Simulation summary

We ran PBEsol on HSE06 geometries on the Ga–Si complex (GaGe–SiGe) in rutile GeO$_2$ (P4$_2$/mnm) (charge 0, spin 1/2, about Cs symmetry, nucleus: Ge with 6 O at 1.87 to 1.92 Å, 4.27 Å from the atom with the most spin, mean of 2 alike) and found that its germanium-73 quadrupole coupling constant (QCC) is 15.7 MHz and its net spin within the atom's Voronoi cell is -0.001 electrons.